Relaxed structures from a DFT study of P on N's site next to interstitial N in GaN (P63mc)

They can include metastable forms, forms that only their symmetry keeps from distorting, and reference structures, such as a clean host or a free molecule. Many lattices were held, and may come from another functional. Learned potentials proposed many of the starting structures, and made any amorphous part.

A supercell with the defect (36 Ga, 36 N and 1 P atoms, charge +1), relaxed in r2SCAN:
73
Lattice="-7.9599 2.7574 5.1846 7.9599 -2.7574 5.1846 4.7759 8.2721 5.1846" pbc="T T T"
N 0.168 1.764 2.073
Ga -1.581 0.894 2.636
Ga 1.744 0.831 2.758
N 5.92 -1.886 4.254
N 4.764 0.937 4.549
N -3.154 3.686 4.505
N 0.017 3.673 4.548
N 3.181 3.669 4.531
N -1.575 0.933 4.583
N 1.595 0.912 4.667
Ga -3.211 1.86 5.123
Ga -1.589 4.617 5.121
Ga 1.626 4.633 5.133
Ga 4.604 -0.904 5.196
Ga 0.003 1.856 5.229
Ga 3.181 1.865 5.228
Ga 6.295 1.974 5.188
Ga 4.733 4.625 5.181
Ga 3.243 7.466 5.179
P 8.272 -1.751 5.695
N -3.266 1.881 7.044
N 4.807 -0.926 7.136
N 6.391 1.827 7.122
N -1.633 4.647 7.059
N 1.66 4.63 7.072
N 4.777 4.591 7.131
N 7.98 4.577 7.124
N -0.006 7.344 7.114
N 3.179 1.836 7.174
N -4.747 4.592 7.179
N 6.405 7.301 7.186
N 3.171 7.361 7.151
N -0.038 1.872 7.308
Ga -1.765 0.83 7.555
Ga 0.019 3.881 7.599
Ga 1.612 0.915 7.85
Ga 4.792 0.922 7.759
Ga 7.996 0.917 7.761
Ga -3.158 3.682 7.766
Ga 3.197 3.68 7.786
Ga 6.378 3.686 7.763
Ga 9.558 3.655 7.774
Ga -4.765 6.434 7.771
Ga 4.773 6.431 7.771
Ga 7.976 6.394 7.81
Ga -1.611 6.468 7.761
Ga 1.593 6.45 7.756
Ga 0.008 9.169 7.764
Ga -0.675 2.239 9.481
N -0.093 4.009 9.535
N 3.168 3.662 9.733
N 6.363 3.689 9.701
N 9.582 3.7 9.715
N 1.593 6.414 9.699
N 4.751 6.426 9.715
N -1.634 6.521 9.712
N 0.048 9.124 9.694
N -3.186 9.188 9.712
N 7.841 6.427 9.755
N 1.775 0.803 9.881
Ga 1.578 4.586 10.347
Ga 3.167 7.318 10.318
Ga 3.281 1.856 10.42
Ga 4.769 4.597 10.353
Ga 7.967 4.582 10.35
Ga 0.02 7.315 10.356
Ga 6.298 7.33 10.428
Ga -1.53 9.939 10.411
N 3.184 7.287 12.249
N 1.598 4.577 12.296
N 4.764 4.605 12.297
N 6.365 7.367 12.376
Ga 4.77 6.425 12.964

A supercell with the defect (36 Ga, 36 N and 1 P atoms, charge +1), relaxed in HSE06:
73
Lattice="-7.9599 2.7574 5.1846 7.9599 -2.7574 5.1846 4.7759 8.2721 5.1846" pbc="T T T"
N 0.17 1.763 2.074
Ga -1.583 0.892 2.634
Ga 1.745 0.833 2.758
N 5.932 -1.881 4.26
N -3.154 3.685 4.507
N 0.016 3.672 4.549
N 3.181 3.67 4.533
N -1.575 0.932 4.583
N 4.765 0.936 4.55
N 1.597 0.912 4.666
Ga -3.21 1.86 5.125
Ga -1.59 4.617 5.121
Ga 1.625 4.632 5.134
Ga 4.607 -0.907 5.193
Ga 0.003 1.855 5.222
Ga 3.182 1.865 5.227
Ga 6.297 1.974 5.187
Ga 4.735 4.625 5.179
Ga 3.237 7.459 5.176
P 8.274 -1.753 5.701
N -3.263 1.879 7.046
N 4.805 -0.926 7.135
N 6.39 1.826 7.122
N -1.632 4.646 7.06
N 1.657 4.631 7.073
N 4.777 4.592 7.131
N 7.978 4.577 7.124
N -0.006 7.344 7.115
N 3.17 7.362 7.149
N 3.179 1.836 7.175
N -4.744 4.593 7.181
N 6.404 7.303 7.186
N -0.038 1.872 7.312
Ga -1.767 0.828 7.561
Ga 0.018 3.882 7.599
Ga 1.612 0.914 7.847
Ga 4.792 0.921 7.76
Ga 7.996 0.917 7.76
Ga -3.157 3.682 7.765
Ga 3.197 3.681 7.784
Ga 6.377 3.686 7.763
Ga 9.556 3.654 7.771
Ga -4.765 6.435 7.77
Ga 4.773 6.433 7.769
Ga 7.972 6.394 7.807
Ga -1.612 6.468 7.76
Ga 1.593 6.451 7.755
Ga 0.007 9.169 7.764
Ga -0.667 2.237 9.482
N -0.095 4.001 9.535
N 3.167 3.662 9.733
N 6.362 3.688 9.701
N 9.577 3.697 9.713
N 1.593 6.415 9.699
N 4.752 6.427 9.716
N -1.634 6.519 9.713
N 0.047 9.126 9.696
N -3.186 9.189 9.712
N 7.844 6.427 9.754
N 1.773 0.804 9.89
Ga 1.577 4.588 10.344
Ga 7.965 4.582 10.349
Ga 3.167 7.317 10.319
Ga 3.279 1.855 10.42
Ga 4.768 4.598 10.352
Ga 0.02 7.317 10.354
Ga 6.301 7.33 10.425
Ga -1.529 9.941 10.409
N 1.597 4.576 12.295
N 4.764 4.606 12.298
N 3.181 7.289 12.25
N 6.364 7.367 12.375
Ga 4.769 6.425 12.963

A supercell with the defect (36 Ga, 36 N and 1 P atoms, charge +1), relaxed in PBEsol:
73
Lattice="-7.9599 2.7574 5.1846 7.9599 -2.7574 5.1846 4.7759 8.2721 5.1846" pbc="T T T"
N 0.164 1.77 2.082
Ga -1.583 0.894 2.636
Ga 1.744 0.834 2.757
N 5.924 -1.888 4.26
N 4.764 0.937 4.55
N -3.153 3.685 4.506
N 0.016 3.675 4.549
N 3.181 3.67 4.531
N -1.575 0.932 4.583
N 1.597 0.911 4.666
Ga -3.209 1.859 5.125
Ga -1.59 4.617 5.122
Ga 1.625 4.631 5.135
Ga 4.604 -0.904 5.196
Ga 0.003 1.856 5.224
Ga 3.181 1.866 5.228
Ga 6.293 1.976 5.189
Ga 4.733 4.626 5.181
Ga 3.235 7.457 5.178
P 8.268 -1.769 5.703
N -3.264 1.88 7.046
N 4.805 -0.925 7.136
N 6.389 1.829 7.123
N -1.634 4.647 7.06
N 1.659 4.629 7.073
N 4.777 4.593 7.131
N 7.978 4.577 7.124
N -0.006 7.343 7.114
N 3.17 7.361 7.149
N 3.179 1.837 7.173
N -4.745 4.592 7.178
N 6.404 7.304 7.182
N -0.036 1.871 7.3
Ga -1.761 0.832 7.559
Ga 0.017 3.877 7.599
Ga 1.611 0.916 7.848
Ga 4.791 0.922 7.76
Ga 7.995 0.92 7.762
Ga -3.156 3.681 7.768
Ga 3.197 3.68 7.786
Ga 6.377 3.688 7.764
Ga 9.558 3.656 7.773
Ga -4.765 6.434 7.771
Ga 1.592 6.449 7.757
Ga 4.773 6.434 7.769
Ga 7.976 6.395 7.809
Ga -1.611 6.468 7.762
Ga 0.008 9.169 7.763
Ga -0.672 2.243 9.496
N -0.092 4.012 9.536
N 3.168 3.66 9.733
N 6.362 3.69 9.701
N 9.58 3.698 9.714
N 1.594 6.411 9.7
N 4.751 6.427 9.714
N -1.634 6.522 9.712
N 0.053 9.12 9.693
N -3.185 9.19 9.713
N 7.842 6.427 9.754
N 1.777 0.798 9.876
Ga 1.58 4.584 10.349
Ga 3.167 7.317 10.319
Ga 3.279 1.852 10.419
Ga 4.768 4.597 10.354
Ga 7.965 4.582 10.35
Ga 0.021 7.312 10.356
Ga 6.299 7.33 10.427
Ga -1.523 9.934 10.406
N 1.599 4.577 12.297
N 4.764 4.606 12.298
N 3.184 7.288 12.251
N 6.366 7.366 12.375
Ga 4.771 6.426 12.965

A supercell with the defect (36 Ga, 36 N and 1 P atoms, charge +1), relaxed in RPBE:
73
Lattice="-7.9599 2.7574 5.1846 7.9599 -2.7574 5.1846 4.7759 8.2721 5.1846" pbc="T T T"
N 0.168 1.772 2.082
Ga -1.579 0.895 2.637
Ga 1.748 0.83 2.759
N 5.909 -1.899 4.25
N -3.157 3.687 4.504
N 0.016 3.674 4.547
N 3.182 3.667 4.531
N -1.574 0.932 4.584
N 4.769 0.935 4.552
N 1.597 0.91 4.669
Ga -3.209 1.862 5.12
Ga -1.59 4.617 5.12
Ga 1.625 4.63 5.132
Ga 4.599 -0.906 5.2
Ga 0.005 1.857 5.227
Ga 3.182 1.865 5.231
Ga 6.294 1.982 5.192
Ga 4.731 4.627 5.183
Ga 3.239 7.461 5.181
P 8.259 -1.765 5.707
N -3.265 1.883 7.042
N 4.81 -0.926 7.136
N 6.391 1.828 7.123
N -1.633 4.647 7.059
N 1.664 4.627 7.071
N 4.779 4.591 7.132
N 7.982 4.577 7.124
N -0.005 7.343 7.113
N 3.177 1.835 7.176
N -4.744 4.592 7.18
N 6.407 7.302 7.182
N 3.168 7.36 7.151
N -0.036 1.872 7.294
Ga -1.756 0.832 7.546
Ga 0.02 3.873 7.595
Ga 4.791 0.923 7.758
Ga 7.995 0.921 7.761
Ga -3.152 3.68 7.769
Ga 3.199 3.679 7.787
Ga 6.38 3.688 7.763
Ga 9.562 3.656 7.775
Ga -4.763 6.434 7.771
Ga 1.59 6.447 7.757
Ga 4.774 6.434 7.767
Ga 7.981 6.394 7.812
Ga -1.61 6.467 7.761
Ga 0.009 9.169 7.76
Ga 1.604 0.921 7.853
Ga -0.696 2.249 9.508
N -0.088 4.014 9.537
N 3.169 3.66 9.734
N 6.363 3.689 9.7
N 9.584 3.697 9.716
N 1.593 6.409 9.7
N 4.751 6.426 9.711
N -1.635 6.527 9.712
N 0.053 9.122 9.691
N -3.187 9.191 9.713
N 7.836 6.426 9.756
N 1.763 0.809 9.878
Ga 7.968 4.579 10.349
Ga 3.166 7.316 10.314
Ga 3.277 1.855 10.422
Ga 1.582 4.581 10.352
Ga 4.769 4.597 10.353
Ga 0.023 7.313 10.357
Ga 6.294 7.331 10.431
Ga -1.524 9.936 10.406
N 3.188 7.285 12.247
N 1.601 4.577 12.298
N 4.766 4.606 12.297
N 6.366 7.37 12.379
Ga 4.772 6.425 12.965
